DFT results

- ScPd2Ga (Fm-3m), r2SCAN structure: LAK (remark: the lattice has imaginary phonons at 295 K in one or more functionals) average Fermi velocity 6.78 ×10⁵ m/s